formula  space group  system  theory  remark  result
bare (110)-oriented molybdenum surface  -  surface Mo atom (bonded to 10 Mo, and to C and O of the adsorbate; 0.1 Å above the adsorbate-free surface's top heavy atom) beside reacted CO2 (split into O (on Mo) and CO (on Mo)), θ = 0.89 nm⁻²  r2SCAN on r2SCAN+rVV10 geometries  other products may be lower  Bader charge of Mo (ground state) 0.32 e; Bader charge of Mo (with the core hole, counting its charge) -0.12 e
amorphous In-Ga-Zn oxide (In:Ga:Zn = 2:2:1)  -  O atom (bonded to 1 In, 1 Ga and 1 Zn at 1.89 to 2.07 Å), defect-free, quenched sample 4  r²SCAN  such values missed their lab check; a learned potential made the glass  quadrupole coupling C_Q of ¹⁷O 3.36 MHz; field-gradient asymmetry η 0.39
gas-phase protolysis Ir(EtCp)(cod) + HCOOH → Ir(HCOO)(cod) + EtCpH  -  EtCpH: 1-ethylcyclopentadiene, cod: 1,5-cyclooctadiene  r2SCAN-D4//ωB97X-D3(BJ)  the same calculation in ωB97M-V missed its lab check on transition metals' reaction enthalpies  reaction enthalpy at 298 K 74.9 kJ/mol
clean TiN(100)  -  reaction Ru(chd)(CO)3 → C9H7O3Ru* + H* (by C-H scission, on the surface's metal atoms; Ru(chd)(CO)3 = tricarbonyl(1,3-cyclohexadiene)ruthenium) at a full inhibitor layer of bis(dimethylamino)dimethylsilane (bound by SiMe2(NMe2)2 → SiC4H12N* + C2H6N*; 1.1 per nm²), less one molecule per cell,, 1.78 nm² periodic slab model  r2SCAN+rVV10  not checked against measurements; other bonds change too  reaction energy (from the separated reactants to the adsorbed products) -0.29 eV
MoP  P6̄m2  -  r2SCAN+SOC  not checked against measurements  squared Drude plasma energy (along a) 26.9 eV²; squared Drude plasma energy (along c) 37.0 eV²
Si2N2O  Cmc21  F on O's site next to interstitial H, charge -1, spin 1/2, about Cs symmetry, nucleus: N with 3 Si at 1.71 to 1.81 Å, 1.81 Å from the atom with the most spin, mean of 2 alike  r2SCAN on HSE06 geometries  this charge is never the stable one; in a test radical the isotropic part was over 25% off the all-electron value  isotropic ¹⁴N hyperfine coupling a 6.55 MHz; axial ¹⁴N hyperfine coupling b (A∥ = a + 2b) 1.21 MHz
the intermediate in the aqueous oxidation of the Ge-Si bond of GeH(OH)2-SiH3 (a cluster model of SiGe) by HO2⁻  -  3 further explicit waters, etchant at 1 mol/L, multistep oxidation; at this point: with the bond whole  ωB97M-V/SMD//B3LYP-D4  -  Ge-Si Wiberg bond order (bond to the leaving group) 0.88; intrinsic atomic orbital charge on the central Ge 0.91 e; intrinsic atomic orbital charge on the leaving Si 0.57 e
h-BN  P6₃/mmc  interstitial hydrogen (Hᵢ), at the measured lattice, charge 0, spin 1/2, about C3v symmetry, nucleus: N with 3 B at 1.45 Å, 3.26 Å from the atom with the most spin, mean of 3 alike  HSE06  this charge is never the stable one  principal ¹⁴N hyperfine value (smallest in size) -0.05 MHz; principal ¹⁴N hyperfine value (middle in size) -0.32 MHz; principal ¹⁴N hyperfine value (largest in size) 1.74 MHz; core-polarization part of the isotropic ¹⁴N hyperfine coupling -0.69 MHz